DFT results

Calculations on a sheet of BiSbTe3 (two layers, turned 180°, Te over Te) with PBE+D3(BJ) (remark: doubtful) yield an electron affinity of 4.24 eV.
With r²SCAN, we obtain for Cd1 Pb3 Se2 Te2 (space group #11) (periodic 2/2 multilayer) a hole mass (harmonic mean over directions) of 0.241 m_e.